Calculated properties

Sr2CeTaO6 [P2_1/c] / r²SCAN+U / nearest-neighbour Ta–O distance 2.00 Å / nearest-neighbour Ce–O distance 2.35 Å / nearest-neighbour Sr–O distance 2.50 Å
Ni5Pt6Sn [Immm] / r2SCAN meta-GGA / number of 3d electrons per nickel atom in filled states 8.7 / DOS-weighted average of E − EF over occupied Ni 3d states -1.99 eV / number of 5d electrons per platinum atom in filled states 9.0 / DOS-weighted average of E − EF over occupied Pt 5d states -3.70 eV / number of 5s electrons per tin atom in filled states 1.4 / DOS-weighted average of E − EF over occupied Sn 5s states -8.82 eV
MnNiRhIn [F-43m] / r2SCAN meta-GGA / R(450 nm) 44 % / R(550 nm) 46 % / R(633 nm) 52 % / R(650 nm) 53 %
Y2PdPt4Si3 [P-4m2] / r2SCAN meta-GGA / number of 3p electrons per silicon atom in filled states 2.9 / DOS-weighted average of E − EF over occupied Si 3p states -4.28 eV